Simulation summary

* Ca4Se3O [Pm-3m]: PET-OMAD-S (machine-learned potential) (remark: doubtful: the cell and its end members may not have kept one structure) enthalpy of mixing ΔH_mix from the Fm3̄m end members CaO and CaSe 258.7 meV per atom